Computed values

r²SCAN predicts that a Ga atom (with a share of the trapped electrons; neighbours O at 1.88, 1.88 and 1.89 Å; nearest metal In at 2.61 Å; 3.06 Å from the defect) at interstitial H (charge -1; as a hydroxyl; nearest metals Ga at 2.3 Å, In at 2.5 Å, In at 2.5 Å, In at 2.8 Å and Ga at 3.1 Å) in amorphous indium-gallium oxide (1:2 In:Ga) (remark: a learned potential made the glass; metals trap two of the electrons, and in HSE06 such forms are almost never as stable as charge +1; includes a lasting rearrangement of the glass) has a change in s-orbital occupation in the atomic sphere relative to the same atom in the defect-free structure of 0.05.